Computed values

## cubic RbCs2AsF6(110) (Fm-3m), d_slab = 6.6 Å
HISS+SOC results
electron affinity (EA): 0.91 eV

## orthorhombic ordered Sn0.0625Ge0.9375 (Amm2), neutral Ge vacancy (site 4 of 11), calculated in a cell of 32 atoms
HSE results
computed ε(lowest unoccupied) − ε(highest occupied): 0.000 eV

## InGa3P4 (Amm2), Zn substituting for In, 1 in 4
r²SCAN results
ΔE_sub: 0.49 eV

## tetragonal Cu2BeI4(101) (I-42m), d_slab = 15.8 Å
DFT-LDA results
remark: doubtful: it includes the strain energy of another functional's geometry
surface energy σ: 0.21 J/m^2

## hexagonal Ga3NiIr2Ti3(10-10) (P-62m), d_slab = 18.4 Å
vdW-DF-cx results
remark: doubtful: it includes the strain energy of another functional's geometry
surface energy σ: 2.77 J/m^2

## B20 RuGe, Cl dopant on a Ge site, 1 out of 16
SOGGA results
remark: doubtful
cell spin magnetic moment: 0.319 μB
maximum atom-resolved spin moment: 0.047 μB

## monoclinic Hg2Cd3Se2Te3 (Cm), neutral Se vacancy (next to 1 Cd and 3 Hg), calculated in a cell of 30 atoms
evGW@r2SCAN results
computed largest energy gap near the Fermi level: 1.396 eV
computed ε(lowest unoccupied) − ε(highest occupied): 1.396 eV

## SrAu2Ga2Sn (P-3m1)
PET-OMat-S (machine-learned potential) results
remark: without LO-TO splitting
highest-frequency Γ mode without LO–TO splitting: 150 cm⁻¹

## MgCd2Te3 (P3m1), P substituting for Te (site 5 of 6), 1 in 18
HSE results
computed largest energy gap near the Fermi level: 1.862 eV
computed ε(lowest unoccupied) − ε(highest occupied): 0.000 eV

## Zr2Ga (P63/mmc)
r2SCAN+SOC results
density of electronic states g(E) within roughly 0.4 eV on either side of the Fermi level: 0.878 states/eV per atom

## pyrochlore Ir2Y2O7, P dopant on an O site (next to 2 Ir), 1 out of 28
MACE-MPA-0 (machine-learned potential) results
remark: doubtful
ΔE_sub: 3.88 eV

## rhombohedral CoRu3La2 (R-3m)
PBEsol+DMFT results
max. long-lived d moment (PM state): 0.636 μB
largest unscreened (instantaneous) d-shell local moment: 1.575 μB

## Pt, (10-10) slab, approximately 10 Å thick, with Ir on the outermost Pt sites
DFT-LDA results
remark: doubtful
density of electronic states g(E) within roughly 0.2 eV on either side of the Fermi level: 1.390 states/eV per atom

## BaCaPb (P4/nmm), (101) surface, 17.8 Å film
HSE results
electron affinity (EA): 3.74 eV

## orthorhombic ZrIBr2 (Ama2), Cl dopant on an I site, 1 out of 8
MACE-MPA-0 (machine-learned potential) results
remark: doubtful: it includes the strain energy of another functional's geometry
ΔE_sub: -0.89 eV

## barite-type SrSO4
HSEsol results
computed bandgap: 7.86 eV

## orthorhombic TiSiC2(110) (Pmc21), d_slab = 11.4 Å
GGA-PBEsol results
electron affinity (EA): 3.63 eV

## trigonal UNa2F6 (P321)
HSE results
computed ε(lowest unoccupied) − ε(highest occupied): 3.492 eV
maximum atom-resolved spin moment: 1.965 μB

## hexagonal Sn3Y5 (P63/mcm), Sr dopant on an Y site (15-fold site), 1 out of 20
GGA-PBEsol results
density of electronic states g(E) within roughly 0.4 eV on either side of the Fermi level: 0.714 states/eV per atom

## monoclinic Na3Fr2I5 (C2/m)
r²SCAN results
remark: doubtful
harmonic mean of the directional hole effective masses: 1.141 m₀

## tetragonal IrFe2Zr3(110) (P4/mmm), d_slab = 4.5 Å
HSE results
work function: 3.87 eV

## hexagonal InCu6Ag (P-6m2), neutral O interstitial, calculated in a cell of 24 atoms
r²SCAN results
density of electronic states g(E) within roughly 0.4 eV on either side of the Fermi level: 0.261 states/eV per atom

## tetragonal NiHf4Si(101) (P4/mcc), d_slab = 8.0 Å
GGA-PBEsol results
density of electronic states g(E) within roughly 0.2 eV on either side of the Fermi level: 0.965 states/eV per atom

## L10 PtCo (P4/mmm), Ir dopant on a Pt site, doped with 6.25% iridium
r²SCAN results
density of electronic states g(E) within roughly 0.4 eV on either side of the Fermi level: 0.833 states/eV per atom
spin polarization around the Fermi energy: -62.16 %
cell spin magnetic moment: 38.86 μB
maximum atom-resolved spin moment: 2.142 μB

## monoclinic Ga2Sc5N7(100) (C2/m), d_slab = 9.8 Å
HSE results
E_vac − E_VBM: 5.47 eV

## Cd4Hg3S6Se (Cm)
DFT-LDA results
formation energy per atom: -0.48 eV per atom

## tetragonal CuPt2Co(110) (P4/mmm), d_slab = 3.8 Å
HSE results
remark: doubtful: the cells may be in different spin or electronic states, so their differences needn't come from the stated change
density of electronic states g(E) within roughly 0.2 eV on either side of the Fermi level: 0.326 states/eV per atom
spin polarization around the Fermi energy: -12.17 %
maximum atom-resolved spin moment: 2.520 μB

## Ga5P3As2 (Cm), (010) surface, 5.9 Å film
GGA-PBEsol results
surface energy σ: 0.84 J/m^2

## hexagonal Mn2Te3(10-11) (P63/mcm), d_slab = 4.0 Å
GGA-PBEsol results
surface energy σ: 0.50 J/m^2

## trigonal BaGeOsO6(11-20) (P312), d_slab = 7.7 Å
HSE results
computed bandgap: 2.21 eV

## cubic Rh6Hf2C(111) (Fm-3m), d_slab = 18.3 Å
HSE results
work function: 5.12 eV

## cubic RuBa2LiO6(110) (Fm-3m), d_slab = 5.6 Å
optB88-vdW results
density of electronic states g(E) within roughly 0.2 eV on either side of the Fermi level: 0.330 states/eV per atom
spin polarization around the Fermi energy: 65.06 %
maximum atom-resolved spin moment: 0.540 μB